{"compound": "Mg8In intermetallic", "space_group": "I4/mmm", "system": "neutral B at an interstitial site, Mg-rich case, periodic cell with 27 atoms", "method": "LDA", "remark": "doubtful: it includes the strain energy of another functional's geometry", "defect formation energy [eV]": 1.38}
{"compound": "Cd3Zn5Se4Te4", "space_group": "R3m", "method": "r2SCAN", "lattice constant a [Å]": 4.275, "lattice constant c [Å]": 84.68}
{"compound": "Au2Cu2Sn", "space_group": "P4/mbm", "system": "Sb substituting for Sn, 1 in 6", "method": "r2SCAN", "density of states within about 0.4 eV of the Fermi level [states/eV per atom]": 0.261}
{"compound": "La2IrRhP2O2", "space_group": "P-4m2", "system": "Mo-on-Rh substitution, sublattice concentration 1/4", "method": "PBEsol+DMFT", "largest lasting moment of a d shell in the paramagnet [μB]": 0.047, "largest instantaneous moment of a d shell [μB]": 1.717}
{"compound": "Zr2Sn", "space_group": "Pnma", "system": "(001) surface, 4.6 Å film", "method": "r2SCAN+SOC", "remark": "doubtful: it includes the strain energy of another functional's geometry", "surface energy [J/m2]": 1.69}
{"compound": "strontium gadolinium oxide SrGd2O4", "space_group": "Fd-3m", "method": "PBEsol", "lattice constant a [Å]": 9.838}
{"compound": "Pd2Au7CuSn6 intermetallic", "space_group": "Pm", "system": "Li-on-Au substitution (site 6 of 7), sublattice concentration 1/14", "method": "r2SCAN", "substitution energy [eV]": -1.12}
{"compound": "Sc2C", "space_group": "P-3m1", "system": "Ti substituting for Sc, 1 in 18", "method": "HISS", "density of states within about 0.4 eV of the Fermi level [states/eV per atom]": 0.547}
{"compound": "Cu2CdSiS4", "space_group": "Pmn21", "system": "Cr-on-Cd substitution, sublattice concentration 1/4", "expt.": "undoped Cu2CdSiS4 (wurtz-stannite, Pmn21): band gap 2.45 eV (300 K, indirect)", "method": "PBEsol", "remark": "doubtful", "calculated widest gap near the Fermi level [eV]": 0.660}
{"compound": "BaCu2Al intermetallic", "space_group": "Pmmn", "system": "(010) slab, t_film = 6.9 Å", "method": "PBEsol", "remark": "doubtful", "density of states within about 0.2 eV of the Fermi level [states/eV per atom]": 0.763}
{"compound": "MgAg2SiS4 (100) surface", "space_group": "I-42m", "system": "t_film = 11.0 Å", "method": "LDA", "remark": "doubtful: it includes the strain energy of another functional's geometry", "surface energy [J/m2]": 0.87}
{"compound": "SrMg5In6 intermetallic", "space_group": "Cmmm", "system": "(010) slab, t_film = 21.2 Å", "method": "LDA", "work function [eV]": 3.67}
{"compound": "Mo4Rh8CoNi3 intermetallic", "space_group": "Cm", "method": "r2SCAN", "energy of formation [eV/atom]": -0.16}
{"compound": "Pt3Sn", "space_group": "P63/mmc", "system": "(0001) surface, 6.9 Å film", "method": "HSE12s", "density of states within about 0.2 eV of the Fermi level [states/eV per atom]": 0.655}
{"compound": "Ti3MoRu2 intermetallic", "space_group": "P4/mmm", "system": "(101) slab, t_film = 11.6 Å", "method": "HSE06", "calculated band gap [eV]": 0.00}
{"compound": "tin germanide Sn3Ge2", "space_group": "F222", "system": "Al-on-Sn substitution (site 2 of 3), sublattice concentration 1/18", "method": "PBEsol", "substitution energy [eV]": 0.15}
{"compound": "titanium tungsten niobium selenide TiW2NbSe8", "space_group": "P-6m2", "system": "neutral Nb antisite on the W site, 36-atom cell, μi = μi(pure element)", "method": "r2SCAN+rVV10", "defect formation energy [eV]": -1.17}
{"compound": "CrPt5", "space_group": "P4/mmm", "system": "(110) surface, 5.7 Å film", "method": "MS1", "remark": "doubtful: it includes the strain energy of another functional's geometry", "surface energy [J/m2]": 2.21}
{"compound": "Sr6N2OF3", "space_group": "C2/m", "method": "PBEsol", "density of states within about 0.4 eV of the Fermi level [states/eV per atom]": 0.249}
{"compound": "WMoNi2", "space_group": "P4/mmm", "system": "Nb substituting for W, 1 in 8", "method": "HSE06", "density of states within about 0.4 eV of the Fermi level [states/eV per atom]": 0.629}
{"compound": "Fe4Ir4Mn4AlGa3", "space_group": "P-43m", "method": "PBEsol", "density of states within about 0.4 eV of the Fermi level [states/eV per atom]": 0.924, "spin polarisation near the Fermi level [%]": -16.45, "largest spin moment on one atom [μB]": 2.825, "magnetocrystalline anisotropy (positive for an easy axis) [meV/atom]": 0.000, "magnetocrystalline anisotropy per volume (positive for an easy axis) [MJ/m³]": 0.000, "orbital moment of the most magnetic element [μB]": 0.050}
{"compound": "TaAuAg intermetallic", "system": "(110)-oriented slab, about 8 Å thick, with magnesium in place of the outermost silver", "method": "PBEsol", "density of states within about 0.2 eV of the Fermi level [states/eV per atom]": 0.481}
{"compound": "LaCo2Zn5 intermetallic", "space_group": "Immm", "system": "neutral native Zn interstitial, 32-atom cell, μi = μi(pure element)", "method": "r2SCAN+rVV10", "remark": "doubtful: it includes the strain energy of another functional's geometry", "defect formation energy [eV]": 0.90}
{"compound": "titanium platinum selenide TiPtSe4", "space_group": "C2/m", "system": "2D sheet, 3-layer", "method": "optB86b-vdW", "calculated smallest direct gap [eV]": 0.646}